First-principles data

[r²SCAN] amorphous InGaZnO4, O atom (bonded to 1 In and 2 Ga; 2.94 Å from the defect) at an O vacancy holding two H (charge 0; as two H on metals; the missing O was bonded to 1 In and 2 Ga; nearest metals Ga at 2.0 Å, Ga at 2.0 Å, In at 2.4 Å, Zn at 2.9 Å and Zn at 3.0 Å) (remark: not checked against measurements; a learned potential made the glass; with the core hole its sign may differ): initial-state O 1s binding-energy shift (relative to its element's mean in the defect-free film) = 0.30 eV, initial-state O 1s binding-energy shift (relative to the same atom without the defect) = -0.13 eV
[r²SCAN] non-crystalline In–Ga–Zn oxide with [In]:[Ga]:[Zn] = 1:1:2, O atom (bonded to 1 Ga and 3 Zn; 3.88 Å from the defect) at an O vacancy (charge 0; the missing O was bonded to 1 Ga and 3 Zn; nearest metals Ga at 1.4 Å, Zn at 1.7 Å, Zn at 2.0 Å, Zn at 2.2 Å and In at 2.9 Å) (remark: not checked against measurements; a learned potential made the glass; with the core hole its sign may differ): initial-state O 1s binding-energy shift (relative to its element's mean in the defect-free film) = 0.43 eV, initial-state O 1s binding-energy shift (relative to the same atom without the defect) = 0.10 eV
[r²SCAN] amorphous In-Ga-Zn oxide (In:Ga:Zn = 2:1:1), O atom (bonded to 4 In; 2.62 Å from the defect) at an O vacancy (charge +2; the missing O was bonded to 3 In and 1 Zn; nearest metals In at 2.2 Å, In at 2.6 Å, Zn at 2.7 Å, In at 2.7 Å and In at 3.3 Å) (remark: not checked against measurements; a learned potential made the glass; includes a lasting rearrangement of the glass; without the cell's charged background, about 0.2 eV higher per unit of positive charge; with the core hole its sign may differ): initial-state O 1s binding-energy shift (relative to its element's mean in the defect-free film) = 0.89 eV, initial-state O 1s binding-energy shift (relative to the same atom without the defect) = 0.56 eV
[r²SCAN] gallium zinc oxide (amorphous, 1 Ga per 1 Zn), O atom (neighbours Ga at 1.82 Å (which has 3 O), Ga at 1.89 Å (4 O), Zn at 1.93 Å (3 O); 2.92 Å from the defect) at an O vacancy (charge +2; the missing O was bonded to 2 Ga and 2 Zn; nearest metals Ga at 2.5 Å, Zn at 2.6 Å, Zn at 3.0 Å, Ga at 3.1 Å and Zn at 3.1 Å) (remark: not checked against measurements; a learned potential made the glass; without the cell's charged background, about 0.2 eV higher per unit of positive charge; with the core hole its sign may differ): initial-state O 1s binding-energy shift (relative to its element's mean in the defect-free film) = 0.95 eV, initial-state O 1s binding-energy shift (relative to the same atom without the defect) = 0.58 eV
[r²SCAN] non-crystalline In–Ga–Zn oxide with [In]:[Ga]:[Zn] = 4:1:1, O atom (bonded to 4 In; 3.94 Å from the defect) at interstitial H (charge -1; as H on metal; nearest metals In at 1.8 Å, In at 1.9 Å, Zn at 3.1 Å, In at 3.3 Å and Ga at 3.3 Å) (remark: not checked against measurements; a learned potential made the glass; usually not the lowest form at this charge; without the cell's charged background, about 0.2 eV higher per unit of positive charge; with the core hole its sign may differ): initial-state O 1s binding-energy shift (relative to its element's mean in the defect-free film) = -0.13 eV, initial-state O 1s binding-energy shift (relative to the same atom without the defect) = 0.03 eV
[r²SCAN] amorphous In-Ga oxide (In:Ga = 2:1), O atom (bonded to 2 In and 1 Ga; 2.82 Å from the defect) at an O vacancy holding one H (charge +1; as H on metal; the missing O was bonded to 2 In and 1 Ga; nearest metals Ga at 1.9 Å, In at 2.0 Å, In at 2.1 Å, Ga at 3.4 Å and In at 3.6 Å) (remark: not checked against measurements; a learned potential made the glass; without the cell's charged background, about 0.2 eV higher per unit of positive charge; with the core hole its sign may differ): initial-state O 1s binding-energy shift (relative to its element's mean in the defect-free film) = -0.59 eV, initial-state O 1s binding-energy shift (relative to the same atom without the defect) = 0.04 eV
[r²SCAN] gallium zinc oxide (amorphous, 5 Ga per 1 Zn), O atom (bonded to 3 Ga; 2.98 Å from the defect) at an O vacancy holding two H (charge +2; as one H on metal and a hydroxyl; the missing O was bonded to 2 Ga and 2 Zn; nearest metals Ga at 1.8 Å, Zn at 2.2 Å, Ga at 2.3 Å, Zn at 2.5 Å and Ga at 3.2 Å) (remark: not checked against measurements; a learned potential made the glass; without the cell's charged background, about 0.2 eV higher per unit of positive charge; with the core hole its sign may differ): initial-state O 1s binding-energy shift (relative to its element's mean in the defect-free film) = 0.07 eV, initial-state O 1s binding-energy shift (relative to the same atom without the defect) = 0.29 eV
[r²SCAN] amorphous In-Ga-Zn oxide (In:Ga:Zn = 1:3:2), O atom (bonded to 2 In and 1 Ga; 2.84 Å from the defect) at interstitial H (charge -1; as a hydroxyl; nearest metals Ga at 2.4 Å, Ga at 2.5 Å, Ga at 2.5 Å, Ga at 2.7 Å and In at 3.3 Å) (remark: not checked against measurements; a learned potential made the glass; it may ionize in a larger cell; metals trap two of the electrons, and in HSE06 such forms are almost never as stable as charge +1; without the cell's charged background, about 0.2 eV higher per unit of positive charge; with the core hole its sign may differ): initial-state O 1s binding-energy shift (relative to its element's mean in the defect-free film) = -0.32 eV, initial-state O 1s binding-energy shift (relative to the same atom without the defect) = -0.01 eV
[r²SCAN] non-crystalline In–Ga–Zn oxide with [In]:[Ga]:[Zn] = 10:1:1, O atom (bonded to 3 In and 1 Zn; 3.66 Å from the defect) at interstitial H (charge +1; as a hydroxyl; nearest metals In at 2.6 Å, In at 2.6 Å, Ga at 2.7 Å, In at 3.1 Å and Zn at 3.2 Å) (remark: not checked against measurements; a learned potential made the glass; without the cell's charged background, about 0.2 eV higher per unit of positive charge; with the core hole its sign may differ): initial-state O 1s binding-energy shift (relative to its element's mean in the defect-free film) = 0.42 eV, initial-state O 1s binding-energy shift (relative to the same atom without the defect) = 0.06 eV
[r²SCAN] non-crystalline In–Ga–Zn oxide with [In]:[Ga]:[Zn] = 3:1:1, O atom (bonded to 1 In, 2 Ga and 1 Zn; 3.69 Å from the defect) at interstitial H (charge +1; as a hydroxyl; nearest metals Ga at 2.6 Å, In at 2.6 Å, In at 2.6 Å, In at 3.0 Å and Zn at 3.2 Å) (remark: not checked against measurements; a learned potential made the glass; without the cell's charged background, about 0.2 eV higher per unit of positive charge; with the core hole its sign may differ): initial-state O 1s binding-energy shift (relative to its element's mean in the defect-free film) = 0.53 eV, initial-state O 1s binding-energy shift (relative to the same atom without the defect) = 0.25 eV
[r²SCAN] amorphous In-Ga-Zn oxide (In:Ga:Zn = 1:2:1), O atom (bonded to 2 In and 1 Ga; 3.38 Å from the defect) at an O vacancy (charge +2; the missing O was bonded to 1 In and 2 Ga; nearest metals In at 1.8 Å, Ga at 1.9 Å, Ga at 2.2 Å, Ga at 3.5 Å and Zn at 3.7 Å) (remark: not checked against measurements; a learned potential made the glass; includes a lasting rearrangement of the glass; without the cell's charged background, about 0.2 eV higher per unit of positive charge; with the core hole its sign may differ): initial-state O 1s binding-energy shift (relative to its element's mean in the defect-free film) = -0.73 eV, initial-state O 1s binding-energy shift (relative to the same atom without the defect) = -0.39 eV
[r²SCAN] amorphous In-Ga-Zn oxide (In:Ga:Zn = 2:1:2), O atom (bonded to 1 In and 2 Zn; to 1 In and 3 Zn without the defect; 2.87 Å from the defect) at interstitial H (charge -1; as H on metal; nearest metals Zn at 1.6 Å, In at 2.1 Å, Zn at 2.5 Å, Ga at 2.5 Å and Zn at 3.2 Å) (remark: not checked against measurements; a learned potential made the glass; usually not the lowest form at this charge; includes a lasting rearrangement of the glass; without the cell's charged background, about 0.2 eV higher per unit of positive charge; with the core hole its sign may differ): initial-state O 1s binding-energy shift (relative to its element's mean in the defect-free film) = -0.16 eV, initial-state O 1s binding-energy shift (relative to the same atom without the defect) = 0.09 eV
[r²SCAN] non-crystalline In–Ga–Zn oxide with [In]:[Ga]:[Zn] = 1:1:4, O atom (bonded to 1 Ga and 2 Zn; 3.56 Å from the defect) at interstitial H (charge +1; as a hydroxyl; nearest metals Ga at 2.4 Å, Zn at 2.6 Å, In at 2.6 Å, Ga at 3.1 Å and Ga at 3.5 Å) (remark: not checked against measurements; a learned potential made the glass; without the cell's charged background, about 0.2 eV higher per unit of positive charge; with the core hole its sign may differ): initial-state O 1s binding-energy shift (relative to its element's mean in the defect-free film) = -0.22 eV, initial-state O 1s binding-energy shift (relative to the same atom without the defect) = 0.05 eV
[r²SCAN] amorphous Ga2O3, O atom (bonded to 4 Ga; 3.46 Å from the defect) at interstitial H (charge -1; as H on metal; nearest metals Ga at 1.6 Å, Ga at 2.5 Å, Ga at 2.6 Å, Ga at 2.8 Å and Ga at 3.7 Å) (remark: not checked against measurements; a learned potential made the glass; usually not the lowest form at this charge; includes a lasting rearrangement of the glass; without the cell's charged background, about 0.2 eV higher per unit of positive charge; with the core hole its sign may differ): initial-state O 1s binding-energy shift (relative to its element's mean in the defect-free film) = -0.40 eV, initial-state O 1s binding-energy shift (relative to the same atom without the defect) = -0.29 eV
[r²SCAN] non-crystalline In–Ga–Zn oxide with [In]:[Ga]:[Zn] = 4:2:3, O atom (bonded to 3 In and 1 Ga; 2.73 Å from the defect) at an O vacancy holding one H (charge +1; as H on metal; the missing O was bonded to 2 In and 1 Ga; nearest metals Ga at 1.7 Å, In at 2.2 Å, In at 2.3 Å, Zn at 2.7 Å and Zn at 3.5 Å) (remark: not checked against measurements; a learned potential made the glass; without the cell's charged background, about 0.2 eV higher per unit of positive charge; with the core hole its sign may differ): initial-state O 1s binding-energy shift (relative to its element's mean in the defect-free film) = 0.68 eV, initial-state O 1s binding-energy shift (relative to the same atom without the defect) = -0.12 eV
[r²SCAN] non-crystalline In–Ga–Zn oxide with [In]:[Ga]:[Zn] = 3:2:1, O atom (bonded to 3 In and 1 Ga; 3.03 Å from the defect) at interstitial H (charge -1; as a hydroxyl; nearest metals Ga at 2.4 Å, Zn at 2.6 Å, In at 2.7 Å, Ga at 2.8 Å and In at 2.9 Å) (remark: not checked against measurements; a learned potential made the glass; it may ionize in a larger cell; metals trap two of the electrons, and in HSE06 such forms are almost never as stable as charge +1; without the cell's charged background, about 0.2 eV higher per unit of positive charge; with the core hole its sign may differ): initial-state O 1s binding-energy shift (relative to its element's mean in the defect-free film) = 0.28 eV, initial-state O 1s binding-energy shift (relative to the same atom without the defect) = 0.09 eV
[r²SCAN] indium gallium oxide (amorphous, 3 In per 1 Ga), O atom (bonded to 2 In and 1 Ga; 3.96 Å from the defect) at an O vacancy (charge +2; the missing O was bonded to 3 In; nearest metals In at 2.3 Å, In at 2.4 Å, In at 2.5 Å, In at 2.8 Å and Ga at 3.7 Å) (remark: not checked against measurements; a learned potential made the glass; without the cell's charged background, about 0.2 eV higher per unit of positive charge; with the core hole its sign may differ): initial-state O 1s binding-energy shift (relative to its element's mean in the defect-free film) = 0.13 eV, initial-state O 1s binding-energy shift (relative to the same atom without the defect) = 0.23 eV
[r²SCAN] amorphous In-Zn oxide (In:Zn = 2:1), O atom (bonded to 4 In; 3.44 Å from the defect) at an O vacancy holding one H (charge +1; as H on metal; the missing O was bonded to 3 In; nearest metals In at 1.8 Å, In at 2.1 Å, In at 3.5 Å, In at 3.6 Å and In at 3.6 Å) (remark: not checked against measurements; a learned potential made the glass; includes a lasting rearrangement of the glass; without the cell's charged background, about 0.2 eV higher per unit of positive charge; with the core hole its sign may differ): initial-state O 1s binding-energy shift (relative to its element's mean in the defect-free film) = 0.11 eV, initial-state O 1s binding-energy shift (relative to the same atom without the defect) = -0.01 eV
[r²SCAN] indium zinc oxide (amorphous, 1 In per 1 Zn), O atom (bonded to 2 In and 3 Zn; to 2 In and 2 Zn without the defect; 3.15 Å from the defect) at interstitial H (charge -1; as a hydroxyl; nearest metals Zn at 2.3 Å, In at 2.5 Å, In at 2.6 Å, In at 2.8 Å and In at 2.8 Å) (remark: not checked against measurements; a learned potential made the glass; metals trap two of the electrons, and in HSE06 such forms are almost never as stable as charge +1; includes a lasting rearrangement of the glass; without the cell's charged background, about 0.2 eV higher per unit of positive charge; with the core hole its sign may differ): initial-state O 1s binding-energy shift (relative to its element's mean in the defect-free film) = 0.06 eV, initial-state O 1s binding-energy shift (relative to the same atom without the defect) = -0.09 eV
[r²SCAN] non-crystalline In–Ga–Zn oxide with [In]:[Ga]:[Zn] = 3:1:2, O atom (bonded to 2 In and 1 Ga; 3.85 Å from the defect) at interstitial H (charge +1; as a hydroxyl; nearest metals Ga at 2.7 Å, In at 2.8 Å, In at 2.8 Å, In at 2.8 Å and Zn at 2.9 Å) (remark: not checked against measurements; a learned potential made the glass; includes a lasting rearrangement of the glass; without the cell's charged background, about 0.2 eV higher per unit of positive charge; with the core hole its sign may differ): initial-state O 1s binding-energy shift (relative to its element's mean in the defect-free film) = 0.35 eV, initial-state O 1s binding-energy shift (relative to the same atom without the defect) = -0.11 eV
[r²SCAN] indium zinc oxide (amorphous, 1 In per 3 Zn), O atom (bonded to 4 Zn; 3.87 Å from the defect) at an O vacancy holding two H (charge +2; as one H on metal and a hydroxyl; the missing O was bonded to 2 In and 2 Zn; nearest metals Zn at 1.8 Å, Zn at 2.3 Å, In at 2.5 Å, In at 2.6 Å and Zn at 2.8 Å) (remark: not checked against measurements; a learned potential made the glass; without the cell's charged background, about 0.2 eV higher per unit of positive charge; with the core hole its sign may differ): initial-state O 1s binding-energy shift (relative to its element's mean in the defect-free film) = -0.35 eV, initial-state O 1s binding-energy shift (relative to the same atom without the defect) = 0.18 eV
[r²SCAN] indium gallium oxide (amorphous, 1 In per 1 Ga), O atom (bonded to 3 In and 1 Ga; 3.10 Å from the defect) at an O vacancy holding one H (charge +1; as H on metal; the missing O was bonded to 2 In and 2 Ga; nearest metals In at 2.2 Å, Ga at 2.4 Å, Ga at 2.4 Å, In at 2.8 Å and Ga at 3.4 Å) (remark: not checked against measurements; a learned potential made the glass; without the cell's charged background, about 0.2 eV higher per unit of positive charge; with the core hole its sign may differ): initial-state O 1s binding-energy shift (relative to its element's mean in the defect-free film) = 0.42 eV, initial-state O 1s binding-energy shift (relative to the same atom without the defect) = 0.00 eV
[r²SCAN] non-crystalline In–Ga–Zn oxide with [In]:[Ga]:[Zn] = 2:3:1, O atom (bonded to 3 In; 3.32 Å from the defect) at an O vacancy (charge 0; the missing O was bonded to 2 In, 1 Ga and 1 Zn; nearest metals Ga at 1.6 Å, In at 1.7 Å, Zn at 2.1 Å, In at 2.5 Å and In at 3.5 Å) (remark: not checked against measurements; a learned potential made the glass; with the core hole its sign may differ): initial-state O 1s binding-energy shift (relative to its element's mean in the defect-free film) = -0.65 eV, initial-state O 1s binding-energy shift (relative to the same atom without the defect) = 0.09 eV